Simulation summary

Q: What does HSE06 on r2SCAN+rVV10 geometries give for a freestanding ZrO$_{2}$ membrane with (010) faces and 2 cation layers, derived from the monoclinic P21/c polymorph (uncovered surfaces) (remark: not checked against measurements; it may have no barrier to the lower form; only metastable; the k-mesh can miss a band edge)?
A: The E$_{EA}$ from the bulk CB edge on the high-vacuum-level side of the film is 3.10 eV and the E$_{vac}$ − E$_{CBM}$(bulk) at the face with the lower vacuum level is 3.09 eV.